We ran DFT-r2SCAN on glassy La0.56Nb0.36Hf0.08O1.9 (remark: a learned potential made the glass) and found that its static dielectric constant ε0 is 22.6.
We ran r2SCAN with HSE06's shift on amorphous Ge27As26Se35S12 (remark: a learned potential made the glass) and found that its optical constant n at 1550 nm is 2.869.
We ran DFT-r2SCAN on glassy Al0.51Lu0.41Hf0.08O1.54 (remark: a learned potential made the glass) and found that its static dielectric constant ε0 is 11.7.
When glassy Al0.55La0.31Si0.14O1.57 is calculated with DFT-r2SCAN (remark: a learned potential made the glass), the calculated band gap Eg including band-tail states is 4.43 eV.
When amorphous In60Sn24Si16 oxide is calculated with DFT-r2SCAN (remark: a learned potential made the glass), the static dielectric constant ε0 is 12.9.
When glassy La0.68Al0.13Si0.13Ti0.06O1.595 is calculated with DFT-r2SCAN (remark: a learned potential made the glass), the static dielectric constant ε0 is 21.0.
We ran r2SCAN with HSE06's shift on glassy As19Ge14Sb36Se31 (remark: a learned potential made the glass) and found that its optical constant n at 1550 nm is 4.486.
We ran r2SCAN with HSE06's shift on glassy Zn0.31Al0.3In0.26Ga0.13O1.345 (remark: a learned potential made the glass) and found that its optical constant n at 633 nm is 1.910.
When glassy Al0.27Mg0.25Si0.25P0.23O1.73 is calculated with DFT-r2SCAN (remark: a learned potential made the glass), the static dielectric constant ε0 is 6.11.
We ran r2SCAN+rVV10 on glassy Ti0.65Hf0.35O2 (remark: a learned potential made the glass) and found that its mass density is 6.007 g/cm³, its Young's modulus of elasticity is 128 GPa, its mean number of nearest neighbours around a cation is 5.90, its mean bond length ⟨d⟩ is 2.003 Å and its energy of formation is -3.44 eV per atom.
We ran r2SCAN+rVV10 on glassy Bi0.45Hf0.06Si0.05Te0.44O1.775 (remark: a learned potential made the glass) and found that its mass density is 6.940 g/cm³, its Young's modulus of elasticity is 43.4 GPa, its mean number of nearest neighbours around a cation is 4.71, its mean bond length ⟨d⟩ is 2.133 Å and its energy of formation is -1.48 eV per atom.
We ran r2SCAN+rVV10 on glassy B–C–H (49 at.% B, 16 at.% C and 35 at.% H, mass density 1.921 g cm⁻³) (remark: a learned potential made the glass) and found that its Young's modulus of elasticity is 180 GPa, its ⟨CN⟩ is 5.22, its mean bond length ⟨d⟩ is 1.719 Å, its energy of formation is 0.132 eV per atom and its pressure (p) is 7.5 GPa.
When glassy Hf0.67Ti0.27Nb0.06O2.03 is calculated with DFT-r2SCAN (remark: a learned potential made the glass), the static dielectric constant ε0 is 22.0.
When glassy Si0.68B0.32 (mass density 2.209 g cm⁻³) is calculated with r2SCAN+rVV10 (remark: a learned potential made the glass), the Young's modulus of elasticity is 123 GPa, the ⟨CN⟩ is 4.43, the mean bond length ⟨d⟩ is 2.157 Å, the energy of formation is 0.311 eV per atom and the pressure (p) is -3.6 GPa.
We ran r2SCAN with HSE06's shift on glassy Ge31S69 (remark: a learned potential made the glass; this method failed a lab check: Tauc gap, between like materials) and found that its calculated Tauc gap is 2.30 eV.
We ran DFT-r2SCAN on melt-quenched amorphous Ta17Ti50Zr33 (remark: a learned potential made the glass) and found that its mass density is 7.240 g/cm³, its mean bond length ⟨d⟩ is 3.015 Å and its energy of formation is 0.151 eV per atom.